Calculated properties

We ran r²SCAN shifted to the HSE06 gap on K3In(AsO4)2 (C2/m, No. 12) and found that its refractive index at 589 nm for light polarized along b is 1.70, its 589 nm index of refraction with vibration direction nearly normal to (001) is 1.70 and its principal refractive index at 589 nm (3° from a) is 1.71.